First-principles data

An O atom (bonded to 2 In and 2 Ga; 3.98 Å from the defect) at interstitial H (charge -1; as H on metal; nearest metals Ga at 1.8 Å, In at 2.0 Å, Ga at 2.9 Å, In at 2.9 Å and In at 3.0 Å) in a-InGaZnO4 was studied in r²SCAN (remark: such values missed their lab check; a learned potential made the glass; usually not the lowest form at this charge; the sign means little, as η is near 1), where its ¹⁷O quadrupole coupling C_Q (eQV_zz/h) equals 2.65 MHz and its asymmetry parameter of the nuclear quadrupole interaction equals 0.94.